Simulation summary

## Ba₃TiO₅ (Amm2, #38)
r2SCAN results
bulk modulus: 90 GPa

## TaWAs₂ (P-6m2, #187)
r²SCAN, with independent particles results
film's extinction coefficient k at 193 nm: 2.76
film's refractive index n at 193 nm: 2.48
thickness for an optical density of 3 at 193 nm: 37 nm

## LiLa₂Mg₃ (R-3m, #166), (10-11)-oriented surface
r2SCAN results
surface energy: 0.82 J/m²

## CuAuGa₂Te₄ (Pc, #7), temperature: 900, bands: hse06, carriers: holes, doping: 19
AMSET without the carriers' screening of phonons (r²SCAN's bands fitted to HSE06's, with spin-orbit coupling) results
mobility of holes at 900 K by AMSET: 44 cm²/(V s)
mobility of holes at 900 K by AMSET along the second-best axis: 43 cm²/(V s)
share of polar phonons in the pure crystal's scattering of holes at 900 K: 91 %
rate at which polar phonons scatter holes in the pure crystal at 900 K: 61.9 per ps
mobility with 10¹⁹ holes per cm³ at 900 K by AMSET: 38 cm²/(V s)
conductivity with 10¹⁹ holes per cm³ at 900 K by AMSET: 61 S/cm

## Ag2ZnSnS4 (I-42m)
HSE06 results
energy of formation: -0.49 eV per atom

## Ca₃Rh₅In (P-3m1, #164), (01-11)-oriented surface
r2SCAN results
surface energy: 1.41 J/m²

## CsBiSb (C2/m, #12)
r²SCAN+rVV10 results
shear modulus: 7 GPa
Young's modulus: 18 GPa

## MnCoSi₃ (Pbcn, #60)
r2SCAN results
bulk modulus: 199 GPa

## Na₂Ca₂N (P-3m1, #164)
r²SCAN+rVV10 results
volume: 28.5 Å³ per atom

## Bi₂FeGaO₆ (Pc, #7)
HSE06, on the structure from r²SCAN+U, of the electrons alone, at long wavelengths results
refractive index: 2.396
birefringence: 0.098

## CaB₂C₂ (I4/mcm, #140)
r2SCAN results
net moment: 0.00 μB per atom

## ScSbTe₃ (Fddd, #70), temperature: 600, bands: hse06, carriers: holes, doping: 19
r²SCAN's bands fitted to HSE06's (with spin-orbit coupling) results
band gap of the bands used, in HSE06 with spin-orbit coupling: 0.80 eV